Relaxed structures from a DFT study of atomic H adsorbed on Ni/Si-terminated NiSi(111) precovered with 6.9 Cl per nm²

They can include metastable forms and reference structures, such as a clean host or a free molecule. Learned potentials proposed many of the starting structures, and made any amorphous part.

A slab (Cl8HNi42Si48), relaxed in rev-vdW-DF2 with the first 51 atoms held:
99
Lattice="12.2077 0 0 -3.6401 9.4845 0 0 0 22.5" pbc="T T F"
Si 10.925 0.632 6
Si 5.643 3.794 6
Si 0.36 6.955 6
Ni 10.224 2.833 6.214
Ni 4.942 5.995 6.214
Ni -0.341 9.156 6.214
Si 5.426 0.475 6.349
Si 0.144 3.637 6.349
Si 7.069 6.798 6.349
Si 1.746 1.488 6.425
Si 8.671 4.65 6.425
Si 3.389 7.811 6.425
Ni 3.874 2.291 6.56
Ni -1.409 5.453 6.56
Ni 5.516 8.614 6.56
Si 8.455 1.331 6.774
Si 3.172 4.492 6.774
Si -2.11 7.654 6.774
Ni 6.365 2.25 7.511
Ni 1.083 5.412 7.511
Ni 8.008 8.573 7.511
Ni -0.119 1.743 7.78
Ni 6.806 4.905 7.78
Ni 1.523 8.066 7.78
Si 9.998 2.662 8.517
Si 4.716 5.824 8.517
Si -0.567 8.985 8.517
Ni 2.372 1.702 8.731
Ni 9.297 4.863 8.731
Ni 4.015 8.025 8.731
Si 6.102 0.357 8.942
Si 4.499 2.505 8.866
Si 0.82 3.518 8.942
Si -0.783 5.667 8.866
Si 7.745 6.68 8.942
Si 6.142 8.828 8.866
Ni 8.229 1.16 9.077
Ni 2.947 4.321 9.077
Ni -2.336 7.483 9.077
Si 0.603 0.2 9.291
Si 7.528 3.361 9.291
Si 2.246 6.522 9.291
Ni 10.721 1.119 10.028
Ni 5.438 4.28 10.028
Ni 0.156 7.441 10.028
Ni 4.236 0.612 10.297
Ni -1.046 3.773 10.297
Ni 5.879 6.934 10.297
Si 2.147 1.531 11.033
Si 9.072 4.692 11.033
Si 3.789 7.854 11.033
Ni 6.719 0.6 11.232
Ni 1.432 3.765 11.222
Ni 8.367 6.928 11.23
Si 8.851 1.385 11.41
Si 5.155 2.404 11.39
Si 3.564 4.548 11.413
Si -0.134 5.565 11.403
Si -1.71 7.719 11.413
Si 6.795 8.728 11.403
Ni 0.387 0.059 11.587
Ni 7.318 3.218 11.582
Ni 2.022 6.379 11.573
Si -0.324 2.247 11.77
Si 6.612 5.408 11.759
Si 1.317 8.568 11.781
Ni 4.423 6.262 12.736
Ni 3.291 2.62 12.819
Ni 9.709 3.098 12.756
Ni -1.984 5.785 12.846
Ni 4.934 8.934 12.844
Ni -0.86 9.428 12.77
Ni 5.74 2.501 13.55
Si 6.587 0.346 13.576
Si 1.312 3.512 13.569
Ni 0.456 5.668 13.571
Si 8.233 6.659 13.577
Ni 7.37 8.807 13.576
Ni -0.473 1.859 13.915
Ni 6.485 5.007 13.895
Ni 1.177 8.204 13.941
Si 7.821 3.073 14.006
Si 2.541 6.275 13.996
Si -2.758 9.411 14.006
Si 4.258 4.278 14.127
Si 9.528 1.085 14.17
Si -1.032 7.43 14.169
Si 4.199 0.995 14.271
Si -1.073 4.121 14.262
Si 5.844 7.252 14.259
H 3.932 4.342 15.598
Cl 0.646 1.055 15.876
Cl 7.556 4.152 15.897
Cl 2.283 7.349 15.905
Cl 9.172 1.078 16.247
Cl -1.383 7.484 16.248
Cl 4.043 1.197 16.334
Cl -1.232 4.144 16.329
Cl 5.644 7.191 16.326

A slab (Cl8HNi42Si48), relaxed in rev-vdW-DF2 with the first 51 atoms held:
99
Lattice="12.2077 0 0 -3.6401 9.4845 0 0 0 22.5" pbc="T T F"
Si 10.925 0.632 6
Si 5.643 3.794 6
Si 0.36 6.955 6
Ni 10.224 2.833 6.214
Ni 4.942 5.995 6.214
Ni -0.341 9.156 6.214
Si 5.426 0.475 6.349
Si 0.144 3.637 6.349
Si 7.069 6.798 6.349
Si 1.746 1.488 6.425
Si 8.671 4.65 6.425
Si 3.389 7.811 6.425
Ni 3.874 2.291 6.56
Ni -1.409 5.453 6.56
Ni 5.516 8.614 6.56
Si 8.455 1.331 6.774
Si 3.172 4.492 6.774
Si -2.11 7.654 6.774
Ni 6.365 2.25 7.511
Ni 1.083 5.412 7.511
Ni 8.008 8.573 7.511
Ni -0.119 1.743 7.78
Ni 6.806 4.905 7.78
Ni 1.523 8.066 7.78
Si 9.998 2.662 8.517
Si 4.716 5.824 8.517
Si -0.567 8.985 8.517
Ni 2.372 1.702 8.731
Ni 9.297 4.863 8.731
Ni 4.015 8.025 8.731
Si 6.102 0.357 8.942
Si 4.499 2.505 8.866
Si 0.82 3.518 8.942
Si -0.783 5.667 8.866
Si 7.745 6.68 8.942
Si 6.142 8.828 8.866
Ni 8.229 1.16 9.077
Ni 2.947 4.321 9.077
Ni -2.336 7.483 9.077
Si 0.603 0.2 9.291
Si 7.528 3.361 9.291
Si 2.246 6.522 9.291
Ni 10.721 1.119 10.028
Ni 5.438 4.28 10.028
Ni 0.156 7.441 10.028
Ni 4.236 0.612 10.297
Ni -1.046 3.773 10.297
Ni 5.879 6.934 10.297
Si 2.147 1.531 11.033
Si 9.072 4.692 11.033
Si 3.789 7.854 11.033
Ni 6.735 0.61 11.218
Ni 8.367 6.904 11.203
Ni 1.42 3.755 11.287
Si 8.867 1.391 11.416
Si 5.157 2.404 11.4
Si 3.568 4.548 11.414
Si -0.128 5.56 11.389
Si -1.716 7.698 11.431
Si 6.798 8.728 11.444
Ni 0.389 0.012 11.538
Ni 7.315 3.206 11.577
Ni 2.038 6.377 11.596
Si 1.362 8.577 11.747
Si -0.33 2.213 11.766
Si 6.594 5.392 11.761
Ni -0.815 9.415 12.725
Ni 3.312 2.614 12.834
Ni 9.707 3.11 12.762
Ni 4.416 6.274 12.758
Ni -1.975 5.767 12.874
Ni 4.946 8.959 12.861
Ni 0.491 5.58 13.543
Si 8.054 6.694 13.469
Si 6.608 0.381 13.567
Ni 5.727 2.508 13.585
Si 1.296 3.359 13.644
Ni 7.415 8.868 13.646
Si 0.918 0.237 13.88
Ni -0.54 1.888 13.93
Ni 6.386 5.048 13.907
Ni 1.268 8.197 13.903
Si 7.794 3.159 13.985
Si 2.541 6.221 14.024
Si -0.85 7.433 14.05
Si 9.512 1.108 14.195
Si 4.228 4.248 14.2
H 9.271 5.896 14.19
Si 4.199 0.962 14.269
Si -1.037 4.101 14.293
Si 5.791 7.335 14.311
Cl 7.578 4.319 15.844
Cl 2.285 7.383 15.89
Cl -1.586 7.55 16.019
Cl 3.877 0.963 16.314
Cl 9.045 1.193 16.252
Cl 3.85 4.277 16.277
Cl -1.228 4.152 16.357
Cl 5.674 7.34 16.376

A slab (Cl8HNi42Si48), relaxed in rev-vdW-DF2 with the first 51 atoms held:
99
Lattice="12.2077 0 0 -3.6401 9.4845 0 0 0 22.5" pbc="T T F"
Si 10.925 0.632 6
Si 5.643 3.794 6
Si 0.36 6.955 6
Ni 10.224 2.833 6.214
Ni 4.942 5.995 6.214
Ni -0.341 9.156 6.214
Si 5.426 0.475 6.349
Si 0.144 3.637 6.349
Si 7.069 6.798 6.349
Si 1.746 1.488 6.425
Si 8.671 4.65 6.425
Si 3.389 7.811 6.425
Ni 3.874 2.291 6.56
Ni -1.409 5.453 6.56
Ni 5.516 8.614 6.56
Si 8.455 1.331 6.774
Si 3.172 4.492 6.774
Si -2.11 7.654 6.774
Ni 6.365 2.25 7.511
Ni 1.083 5.412 7.511
Ni 8.008 8.573 7.511
Ni -0.119 1.743 7.78
Ni 6.806 4.905 7.78
Ni 1.523 8.066 7.78
Si 9.998 2.662 8.517
Si 4.716 5.824 8.517
Si -0.567 8.985 8.517
Ni 2.372 1.702 8.731
Ni 9.297 4.863 8.731
Ni 4.015 8.025 8.731
Si 6.102 0.357 8.942
Si 4.499 2.505 8.866
Si 0.82 3.518 8.942
Si -0.783 5.667 8.866
Si 7.745 6.68 8.942
Si 6.142 8.828 8.866
Ni 8.229 1.16 9.077
Ni 2.947 4.321 9.077
Ni -2.336 7.483 9.077
Si 0.603 0.2 9.291
Si 7.528 3.361 9.291
Si 2.246 6.522 9.291
Ni 10.721 1.119 10.028
Ni 5.438 4.28 10.028
Ni 0.156 7.441 10.028
Ni 4.236 0.612 10.297
Ni -1.046 3.773 10.297
Ni 5.879 6.934 10.297
Si 2.147 1.531 11.033
Si 9.072 4.692 11.033
Si 3.789 7.854 11.033
Ni 6.713 0.601 11.231
Ni 1.436 3.764 11.235
Ni 8.361 6.925 11.226
Si 8.843 1.387 11.403
Si 5.143 2.404 11.413
Si 3.567 4.554 11.412
Si -0.133 5.567 11.396
Si -1.714 7.718 11.405
Si 6.79 8.728 11.402
Ni 0.386 0.063 11.594
Ni 7.306 3.219 11.578
Ni 2.027 6.382 11.586
Si -0.324 2.251 11.771
Si 6.594 5.407 11.772
Si 1.31 8.569 11.776
Ni 9.709 3.103 12.724
Ni -2 5.784 12.817
Ni 4.416 6.268 12.762
Ni 4.927 8.954 12.85
Ni -0.862 9.43 12.751
Ni 3.283 2.632 12.855
Si 6.572 0.348 13.572
Ni 5.737 2.509 13.584
Si 1.281 3.521 13.585
Ni 0.437 5.663 13.563
Si 8.225 6.676 13.563
Ni 7.367 8.829 13.57
Ni -0.453 1.849 13.915
Ni 6.455 5.037 13.921
Ni 1.149 8.186 13.923
Si 7.827 3.124 13.989
Si 2.519 6.253 14
Si -2.748 9.375 14.013
Si 9.537 1.121 14.153
Si 4.246 4.267 14.176
Si -1.059 7.395 14.187
Si 4.197 0.967 14.269
Si -1.117 4.127 14.268
Si 5.837 7.295 14.268
H -1.379 4.166 15.742
Cl 0.649 1.036 15.883
Cl 7.675 4.25 15.871
Cl 2.297 7.383 15.87
Cl 9.226 1.209 16.239
Cl 4.034 0.953 16.337
Cl 3.889 4.295 16.252
Cl -1.404 7.265 16.269
Cl 5.701 7.331 16.335

A slab (Cl8HNi42Si48), relaxed in rev-vdW-DF2 with the first 51 atoms held:
99
Lattice="12.2077 0 0 -3.6401 9.4845 0 0 0 22.5" pbc="T T F"
Si 10.925 0.632 6
Si 5.643 3.794 6
Si 0.36 6.955 6
Ni 10.224 2.833 6.214
Ni 4.942 5.995 6.214
Ni -0.341 9.156 6.214
Si 5.426 0.475 6.349
Si 0.144 3.637 6.349
Si 7.069 6.798 6.349
Si 1.746 1.488 6.425
Si 8.671 4.65 6.425
Si 3.389 7.811 6.425
Ni 3.874 2.291 6.56
Ni -1.409 5.453 6.56
Ni 5.516 8.614 6.56
Si 8.455 1.331 6.774
Si 3.172 4.492 6.774
Si -2.11 7.654 6.774
Ni 6.365 2.25 7.511
Ni 1.083 5.412 7.511
Ni 8.008 8.573 7.511
Ni -0.119 1.743 7.78
Ni 6.806 4.905 7.78
Ni 1.523 8.066 7.78
Si 9.998 2.662 8.517
Si 4.716 5.824 8.517
Si -0.567 8.985 8.517
Ni 2.372 1.702 8.731
Ni 9.297 4.863 8.731
Ni 4.015 8.025 8.731
Si 6.102 0.357 8.942
Si 4.499 2.505 8.866
Si 0.82 3.518 8.942
Si -0.783 5.667 8.866
Si 7.745 6.68 8.942
Si 6.142 8.828 8.866
Ni 8.229 1.16 9.077
Ni 2.947 4.321 9.077
Ni -2.336 7.483 9.077
Si 0.603 0.2 9.291
Si 7.528 3.361 9.291
Si 2.246 6.522 9.291
Ni 10.721 1.119 10.028
Ni 5.438 4.28 10.028
Ni 0.156 7.441 10.028
Ni 4.236 0.612 10.297
Ni -1.046 3.773 10.297
Ni 5.879 6.934 10.297
Si 2.147 1.531 11.033
Si 9.072 4.692 11.033
Si 3.789 7.854 11.033
Ni 1.437 3.751 11.217
Ni 8.375 6.931 11.228
Ni 6.698 0.588 11.277
Si 8.843 1.386 11.411
Si 5.159 2.4 11.386
Si 3.572 4.535 11.424
Si -1.699 7.707 11.416
Si 6.795 8.727 11.395
Si -0.114 5.555 11.453
Ni 0.389 0.052 11.588
Ni 7.318 3.211 11.574
Ni 2.042 6.329 11.551
Si -0.348 2.236 11.757
Si 6.633 5.41 11.757
Si 1.301 8.537 11.776
Ni 4.457 6.246 12.739
Ni 3.302 2.62 12.831
Ni 9.686 3.103 12.77
Ni 4.942 8.944 12.834
Ni -0.872 9.438 12.751
Ni -1.96 5.784 12.877
Ni 5.777 2.447 13.546
Si 1.283 3.412 13.523
Si 6.556 0.243 13.637
Si 8.244 6.681 13.57
Ni 7.368 8.827 13.574
Ni 0.531 5.686 13.668
Si 2.597 6.755 13.847
Ni -0.481 1.889 13.918
Ni 6.482 5.056 13.916
Si 7.814 3.144 14.024
Ni 1.052 8.275 13.956
Si -2.767 9.43 14.008
Si 4.346 4.236 14.076
Si 9.531 1.099 14.157
Si -1.07 7.42 14.218
Si 4.18 1.024 14.276
Si -1.118 4.141 14.278
Si 5.831 7.3 14.277
H 1.573 4.869 14.505
Cl 0.627 1.064 15.886
Cl 7.555 4.255 15.911
Cl 3.72 4.396 16.078
Cl 9.125 1.155 16.225
Cl 4.041 0.994 16.346
Cl -1.219 4.147 16.346
Cl 5.5 7.328 16.32
Cl -1.479 7.472 16.289

A slab (Cl8HNi42Si48), relaxed in rev-vdW-DF2 with the first 51 atoms held:
99
Lattice="12.2077 0 0 -3.6401 9.4845 0 0 0 22.5" pbc="T T F"
Si 10.925 0.632 6
Si 5.643 3.794 6
Si 0.36 6.955 6
Ni 10.224 2.833 6.214
Ni 4.942 5.995 6.214
Ni -0.341 9.156 6.214
Si 5.426 0.475 6.349
Si 0.144 3.637 6.349
Si 7.069 6.798 6.349
Si 1.746 1.488 6.425
Si 8.671 4.65 6.425
Si 3.389 7.811 6.425
Ni 3.874 2.291 6.56
Ni -1.409 5.453 6.56
Ni 5.516 8.614 6.56
Si 8.455 1.331 6.774
Si 3.172 4.492 6.774
Si -2.11 7.654 6.774
Ni 6.365 2.25 7.511
Ni 1.083 5.412 7.511
Ni 8.008 8.573 7.511
Ni -0.119 1.743 7.78
Ni 6.806 4.905 7.78
Ni 1.523 8.066 7.78
Si 9.998 2.662 8.517
Si 4.716 5.824 8.517
Si -0.567 8.985 8.517
Ni 2.372 1.702 8.731
Ni 9.297 4.863 8.731
Ni 4.015 8.025 8.731
Si 6.102 0.357 8.942
Si 4.499 2.505 8.866
Si 0.82 3.518 8.942
Si -0.783 5.667 8.866
Si 7.745 6.68 8.942
Si 6.142 8.828 8.866
Ni 8.229 1.16 9.077
Ni 2.947 4.321 9.077
Ni -2.336 7.483 9.077
Si 0.603 0.2 9.291
Si 7.528 3.361 9.291
Si 2.246 6.522 9.291
Ni 10.721 1.119 10.028
Ni 5.438 4.28 10.028
Ni 0.156 7.441 10.028
Ni 4.236 0.612 10.297
Ni -1.046 3.773 10.297
Ni 5.879 6.934 10.297
Si 2.147 1.531 11.033
Si 9.072 4.692 11.033
Si 3.789 7.854 11.033
Ni 6.729 0.607 11.219
Ni 8.363 6.903 11.186
Ni 1.41 3.745 11.293
Si 8.867 1.391 11.413
Si 5.151 2.405 11.405
Si 3.563 4.554 11.419
Si -0.132 5.561 11.398
Si -1.715 7.686 11.413
Si 6.795 8.718 11.47
Ni 0.375 0.003 11.552
Ni 7.312 3.203 11.566
Ni 2.031 6.369 11.583
Si -0.354 2.212 11.786
Si 6.608 5.41 11.77
Si 1.355 8.57 11.753
Ni -0.797 9.411 12.695
Ni 3.296 2.63 12.84
Ni 9.68 3.115 12.79
Ni -2.005 5.784 12.839
Ni 4.408 6.288 12.776
Ni 4.939 8.975 12.873
Si 8.199 6.698 13.534
Si 6.557 0.349 13.55
Ni 5.734 2.517 13.59
Ni 0.476 5.601 13.561
Si 1.254 3.386 13.652
Ni 7.456 8.906 13.684
Si 0.983 0.351 13.802
Ni 6.397 5.105 13.921
Ni 1.168 8.209 13.91
Ni -0.584 1.904 13.986
Si 7.779 3.285 13.991
Si 2.522 6.319 14.013
Si -0.982 7.405 14.085
Si 9.373 1.167 14.194
Si 4.245 4.272 14.173
Si 4.181 0.985 14.272
Si -1.113 4.17 14.303
Si 5.846 7.361 14.295
H 11.037 0.623 14.872
Cl 7.557 4.379 15.89
Cl 2.246 7.432 15.901
Cl -1.63 7.572 16.081
Cl 8.826 1.226 16.236
Cl 3.81 4.329 16.236
Cl 3.822 1.004 16.311
Cl -1.278 4.161 16.371
Cl 5.667 7.387 16.36

A slab (Cl8Ni42Si48), relaxed in rev-vdW-DF2 with the first 51 atoms held:
98
Lattice="12.2077 0 0 -3.6401 9.4845 0 0 0 22.5" pbc="T T F"
Si 10.925 0.632 6
Si 5.643 3.794 6
Si 0.36 6.955 6
Ni 10.224 2.833 6.214
Ni 4.942 5.995 6.214
Ni -0.341 9.156 6.214
Si 5.426 0.475 6.349
Si 0.144 3.637 6.349
Si 7.069 6.798 6.349
Si 1.746 1.488 6.425
Si 8.671 4.65 6.425
Si 3.389 7.811 6.425
Ni 3.874 2.291 6.56
Ni -1.409 5.453 6.56
Ni 5.516 8.614 6.56
Si 8.455 1.331 6.774
Si 3.172 4.492 6.774
Si -2.11 7.654 6.774
Ni 6.365 2.25 7.511
Ni 1.083 5.412 7.511
Ni 8.008 8.573 7.511
Ni -0.119 1.743 7.78
Ni 6.806 4.905 7.78
Ni 1.523 8.066 7.78
Si 9.998 2.662 8.517
Si 4.716 5.824 8.517
Si -0.567 8.985 8.517
Ni 2.372 1.702 8.731
Ni 9.297 4.863 8.731
Ni 4.015 8.025 8.731
Si 6.102 0.357 8.942
Si 4.499 2.505 8.866
Si 0.82 3.518 8.942
Si -0.783 5.667 8.866
Si 7.745 6.68 8.942
Si 6.142 8.828 8.866
Ni 8.229 1.16 9.077
Ni 2.947 4.321 9.077
Ni -2.336 7.483 9.077
Si 0.603 0.2 9.291
Si 7.528 3.361 9.291
Si 2.246 6.522 9.291
Ni 10.721 1.119 10.028
Ni 5.438 4.28 10.028
Ni 0.156 7.441 10.028
Ni 4.236 0.612 10.297
Ni -1.046 3.773 10.297
Ni 5.879 6.934 10.297
Si 2.147 1.531 11.033
Si 9.072 4.692 11.033
Si 3.789 7.854 11.033
Ni 6.726 0.593 11.221
Ni 1.435 3.764 11.232
Ni 8.365 6.923 11.232
Si 8.853 1.389 11.408
Si 5.168 2.395 11.412
Si 3.578 4.543 11.423
Si -0.127 5.566 11.396
Si -1.714 7.712 11.414
Si 6.792 8.723 11.405
Ni 0.384 0.047 11.579
Ni 7.313 3.217 11.59
Ni 2.038 6.381 11.612
Si -0.329 2.24 11.768
Si 6.602 5.409 11.773
Si 1.322 8.568 11.772
Ni 4.459 6.316 12.654
Ni 3.281 2.577 12.811
Ni 9.698 3.105 12.755
Ni -1.983 5.78 12.846
Ni 4.935 8.949 12.846
Ni -0.857 9.415 12.777
Si 6.601 0.381 13.576
Ni 5.71 2.521 13.609
Si 1.274 3.44 13.565
Ni 0.474 5.627 13.561
Si 8.228 6.66 13.571
Ni 7.38 8.812 13.577
Ni -0.505 1.852 13.914
Ni 6.427 5.031 13.93
Ni 1.235 8.158 13.925
Si 7.807 3.094 14
Si 4.223 4.323 13.987
Si -2.753 9.457 14.003
Si 2.581 6.109 14.077
Si -0.981 7.412 14.135
Si 9.513 1.09 14.176
Si 4.216 0.94 14.271
Si -1.082 4.123 14.268
Si 5.834 7.286 14.258
Cl 0.635 1.046 15.9
Cl 7.606 4.222 15.876
Cl 2.32 7.336 15.886
Cl 9.126 1.093 16.248
Cl -1.362 7.489 16.207
Cl 4.052 1.165 16.332
Cl -1.229 4.141 16.336
Cl 5.638 7.21 16.328
